Crystal & Space group & Functional & Result \\
\hline
Na3Y2ScTe6 & C2/m & r2SCAN+rVV10 & Te 5p-band center vs. VBM (occupied states) -1.97 eV \\
SrEuAuSb & No. 216 & r2SCAN+rVV10 & Sb 5s-band center vs. VBM (occupied states) -9.34 eV; Sb 5p orbital occupancy per atom 4.2; Sb 5p-band center vs. VBM (occupied states) -2.32 eV \\
GdI2Cl & C2/m & r2SCAN+rVV10 & Cl 3p-band center vs. VBM (occupied states) -2.87 eV \\
K3Bi3MnSe8 & R-3m & r2SCAN+rVV10 & Mn 3d-band center vs. VBM (occupied states) -3.23 eV; Se 4p orbital occupancy per atom 4.7; Se 4p-band center vs. VBM (occupied states) -2.01 eV \\
KAc$_{2}$I$_{7}$ & No. 65 & r2SCAN+rVV10 & I 5p-band center vs. VBM (occupied states) -1.67 eV \\
TlZnCrCl$_{6}$ & No. 149 & r2SCAN+U+rVV10 & Cr 3d-band center vs. VBM (occupied states) -2.27 eV; Cl 3p orbital occupancy per atom 5.5; Cl 3p-band center vs. VBM (occupied states) -2.14 eV \\
CsInVBr6 & P312 & r2SCAN+U+rVV10 & V 3d-band center vs. VBM (occupied states) -0.76 eV; Br 4p orbital occupancy per atom 5.5; Br 4p-band center vs. VBM (occupied states) -2.74 eV \\
TlAuBr$_{2}$Cl$_{2}$ & No. 15 & r2SCAN+rVV10 & Br 4p-band center vs. VBM (occupied states) -1.50 eV; Cl 3p orbital occupancy per atom 5.3; Cl 3p-band center vs. VBM (occupied states) -2.06 eV \\
KBeInI$_{4}$ & No. 11 & r2SCAN+rVV10 & I 5p-band center vs. VBM (occupied states) -1.63 eV \\
Ca2AlGeAs & P21/m & DFT-r2SCAN & As 4s-band center vs. VBM (occupied states) -10.42 eV; As 4p orbital occupancy per atom 4.7; As 4p-band center vs. VBM (occupied states) -2.10 eV \\
TlPtH2Cl8 & C2/m & r2SCAN+rVV10 & H 1s-band center vs. VBM (occupied states) -6.13 eV; Cl 3p orbital occupancy per atom 5.3; Cl 3p-band center vs. VBM (occupied states) -2.86 eV \\
Cs4Ca3InCl12 & Im-3m & r2SCAN+rVV10 & Cl 3p-band center vs. VBM (occupied states) -4.05 eV \\
LiTl$_{2}$CuS$_{2}$ & No. 72 & r2SCAN+rVV10 & S 3p-band center vs. VBM (occupied states) -3.06 eV \\
Bi$_{2}$IrSe$_{4}$Cl & No. 12 & r2SCAN+rVV10 & Se 4p-band center vs. VBM (occupied states) -3.02 eV; Cl 3p orbital occupancy per atom 5.5; Cl 3p-band center vs. VBM (occupied states) -2.94 eV \\
RbGaCl$_{4}$ (rubidium tetrachlorogallate) & No. 62 & r2SCAN+rVV10 & Cl 3p-band center vs. VBM (occupied states) -1.08 eV \\
Rb$_{2}$MnNp$_{2}$S$_{6}$ & No. 12 & r2SCAN+rVV10 & Np 5f-band center vs. VBM (occupied states) -0.88 eV; S 3p orbital occupancy per atom 4.7; S 3p-band center vs. VBM (occupied states) -2.26 eV \\